Simulation summary

formula; space group; theory; vibrational free energy at 50 K [meV/atom]; vibrational free energy at 100 K [meV/atom]; vibrational free energy at 200 K [meV/atom]; vibrational free energy at 298 K [meV/atom]; vibrational free energy at 600 K [meV/atom]; vibrational free energy at 1000 K [meV/atom]
LiSiBO₄; I-4, tetragonal; DFT (r2SCAN); 109; 108; 105; 96; 43; -78